DFT results

Within DFT (r2SCAN), orthorhombic Fe4Ni5 in Immm is found to have a total magnetic moment per atom of 1.70 Bohr magnetons per atom. the cubic NW(110) surface in Pm-3m (slab thickness = 3.9 Å) was studied in PET-OMat-S (machine-learned potential), where its surface energy equals 3.25 J m⁻². The point defect Sn_Al (site 1 of 4) in trigonal Al8CaSr3 in P3m1 (1 in every 24 substituted) was studied in optB88-vdW, where its near-Fermi-level density of states (DOS, window half-width ≈ 0.4 eV) equals 0.487 states/eV per atom. monoclinic BiCa6N2Sb3Sc2 in C2 was studied in PET-OMat-S (machine-learned potential), where its mean atomic volume equals 24.8 Å³ per atom. Within DFT (PBEsol), the point defect Bi_Nb in tetragonal Nb4O5 in P4_2/nmc (1 in every 16 substituted) is found to have an energy of substitution of 4.59 eV. The point defect S_Cu⁰ (3-fold site) in trigonal Cu4NaS4 in P-3m1 (vs. pure elements, 36 atoms/cell) was studied in MACE-MPA-0 (machine-learned potential), where its defect formation energy equals 1.99 eV. Within r2SCAN+SOC, the point defect V_Sc⁰ (7-fold site) in rhombohedral IrNi2Sc4 in R-3m (calculated in a cell of 28 atoms) is found to have a near-Fermi-level density of states (DOS, window half-width ≈ 0.4 eV) of 0.584 states/eV per atom. Within N12, Zn substituting for Al in LiAlH4 in I41/a (10% Zn) is found to have a theoretical width of the largest electronic gap close to EF of 3.538 eV and a theoretical occupied-unoccupied gap of 0.000 eV. the tetragonal O4SiZn2(101) surface in I-42m (slab thickness = 4.0 Å) was studied in DFT (PBEsol), where its theoretical min. direct gap equals 3.043 eV. In the lab, bulk O4SiZn2 (willemite, R-3) shows a band gap of 5.4 eV. The point defect v_Ti⁰ (15-fold site) in monoclinic Sb5Ti10V in C2 (vs. pure elements, 32 atoms/cell) was studied in DFT (r2SCAN), where its defect formation energy equals 1.93 eV. Within DFT (r2SCAN), Ba3MgO in Pm-3m is found to have a near-Fermi-level density of states (DOS, window half-width ≈ 0.4 eV) of 0.872 states/eV per atom, a G_Hill of 12.09 GPa, a Young's modulus E in the Hill approximation of 31.77 GPa, an elastic stiffness constant C11 of 35.72 GPa, an elastic stiffness constant C12 of 24.77 GPa and an elastic stiffness constant C44 of 20.40 GPa. The point defect Sn_Ge⁰ (next to 3 Ge and 1 Sn) in monoclinic Ge2SiSn in Pm (vs. pure elements, 32 atoms/cell) was studied in r2SCAN+rVV10, where its defect formation energy equals 0.03 eV.